titanium aluminum tin carbide Ti4AlSnC2 (P-6m2) / MS2 / density of electronic states g(E) within roughly 0.4 eV on either side of the Fermi level: 0.407 states/eV per atom
TaW3Mo2 intermetallic (P4/mmm), Bi dopant on a W site (Bi_W) (next to 4 Mo and 4 W), 1/12 substitution / HISS / density of electronic states g(E) within roughly 0.4 eV on either side of the Fermi level: 0.404 states/eV per atom
chalcopyrite CuAlSe2, Bi substituting for Al, 1 in 8 / DFT-r2SCAN / a-axis lattice constant: 5.641 Å / c: 11.23 Å / mean distance between the dopant and its 4 nearest neighbours: 2.781 Å / per-atom volume change ΔV/V0: 3.364 %
Sc4IrAl3 (Pmmm), neutral Ir-on-Sc antisite (next to 4 Al, 4 Ir and 6 Sc), 32-atom cell / DFT-PBEsol / density of electronic states g(E) within roughly 0.4 eV on either side of the Fermi level: 0.463 states/eV per atom